{"compound": "F-covered Ru(0001) (4.0 F atoms per nm² on the terrace)", "system": "etch step *RuO2F + *F → RuO2F2(g) (the Ru is an adatom, and takes F from the terrace), lateral cell area of 1.01 nm²", "method": "r2SCAN+rVV10", "remark": "not checked against measurements; a structure isn't fully relaxed", "energy of reaction forming the adsorbed product, lowest-energy structure found [eV]": 0.29, "E_des of the product from its lowest-energy adsorbed state found [eV]": 5.24}
{"compound": "loss of one Cl atom from adsorbed SiHCl3 to the Mo(111) surface, leaving SiHCl2* and Cl*", "method": "RPBE//rev-vdW-DF2", "remark": "not checked against measurements", "surface reaction energy ΔE, each adsorbate in its own cell [eV]": -2.65}